Formula & Space group & Functional & Remark & Result & lab value \\
\hline
MnThN$_2$ & P3$_1$21, No. 152 & r²SCAN & - & largest atomic moment 2.96 μB; magnetisation 0.00 T; lead of parallel spins over the best other order -350.9 meV per magnetic atom & - \\
Lu$_2$Mg$_2$Co$_{15}$ & P$\bar{3}$m1, No. 164 & r²SCAN & - & largest atomic moment 2.06 μB; magnetisation 1.14 T; size of the spin polarisation at Fermi level 56 %; lead of parallel spins over the best other order 61 meV per magnetic atom & - \\
Fe$_2$GeSe$_4$ & Pma2, No. 28 & r2SCAN+rVV10 & - & largest atomic moment 3.01 μB; magnetisation 0.00 T & - \\
Ce$_2$Ag$_8$Al$_9$ & R$\bar{3}$m, No. 166 & GGA-PBE & - & largest atomic moment 0.81 μB; magnetisation 0.00 T; size of the spin polarisation at Fermi level 0.0 %; lead of parallel spins over the best other order -2 meV per magnetic atom & - \\
HgReCl6 & R3 & HSE & - & largest atomic moment 1.84 μB; magnetisation 0.00 T & - \\
calcium ferrite & I$\bar{4}$, No. 82 & r2SCAN+U & - & largest atomic moment 3.72 μB; magnetisation 0.00 T; lead of parallel spins over the best other order -285 meV per magnetic atom & CaFe2O4 (Pnma): ordered moment 4 μB (for Fe, 4.2 K) \\
Cu$_2$CoCl$_4$ & I$\bar{4}$2m, No. 121 & r2SCAN+U & - & largest atomic moment 2.54 μB; magnetisation 0.00 T; lead of parallel spins over the best other order -1 meV per magnetic atom & - \\
Gd$_3$SbO$_3$ & C2/m, No. 12 & r²SCAN & the magnetic order is undecided & largest atomic moment 6.86 μB & - \\
tungsten tetrachloride & P2$_1$/c, No. 14 & r2SCAN+rVV10 & - & largest atomic moment 1.05 μB; magnetisation 0.00 T; lead of parallel spins over the best other order -3 meV per magnetic atom & - \\
NbVF$_7$ & R3, No. 146 & r2SCAN+U & - & largest atomic moment 2.20 μB; magnetisation 0.29 T; lead of parallel spins over the best other order 1 meV per magnetic atom & - \\
GdUPt$_2$ & Amm2, No. 38 & r²SCAN & - & largest atomic moment 7.05 μB; magnetisation 0.00 T; size of the spin polarisation at Fermi level 0.0 %; lead of parallel spins over the best other order -14 meV per magnetic atom & - \\
Ba$_3$Fe$_2$O$_5$Te & P4/mmm, No. 123 & r²SCAN & - & largest atomic moment 3.59 μB; magnetisation 0.00 T; lead of parallel spins over the best other order -341 meV per magnetic atom & - \\
CaMnTc2O6 & Pc & r2SCAN+U & - & largest atomic moment 4.17 μB; magnetisation 0.00 T; lead of parallel spins over the best other order -185 meV per magnetic atom & - \\
CrMnAs & R$\bar{3}$m, No. 166 & r²SCAN & - & largest atomic moment 3.95 μB; magnetisation 0.00 T; lead of parallel spins over the best other order -376 meV per magnetic atom & CrMnAs (Cu2Sb type, P4/nmm): ordered moment 3.14 μB (for Mn, M(II) site, mainly Mn) \\
Na$_3$Cr$_3$TiO$_8$ & R$\bar{3}$m, No. 166 & r2SCAN+U & - & largest atomic moment 2.44 μB; magnetisation 0.00 T; lead of parallel spins over the best other order -17 meV per magnetic atom & - \\
MnPF$_6$ & R$\bar{3}$, No. 148 & r2SCAN+U & - & largest atomic moment 5.05 μB; magnetisation 0.00 T; lead of parallel spins over the best other order -14 meV per magnetic atom & - \\